{"formula": "MoGeO₂", "sg": "C2/m, No. 12", "case": "-2% biaxial strain parallel to (010)", "xc": "r²SCAN", "remark": "doubtful", "strain energy E_s [meV/atom]": 9.114}
{"formula": "SiGe", "sg": "P4₃22, No. 95", "case": "+2.4% strain along [001], no Poisson relaxation", "xc": "GFN1-xTB (tight binding)", "strain energy E_s [meV/atom]": 4.763, "uniaxial stress (tension positive) [GPa]": 2.712}
{"formula": "SrCa₂SSe₂", "sg": "Immm, No. 71", "case": "-2.4% biaxial strain parallel to (001)", "xc": "GGA-PBEsol", "strain energy E_s [meV/atom]": 10.42, "average in-plane stress (tensile positive) [GPa]": -2.804}
{"formula": "MgAl2O4 spinel", "sg": "Fd-3m", "case": "-3% biaxial strain in the (110) plane", "xc": "PET-OMAD-S (machine-learned potential)", "strain energy E_s [meV/atom]": 20.94, "average in-plane stress (tensile positive) [GPa]": -12.05}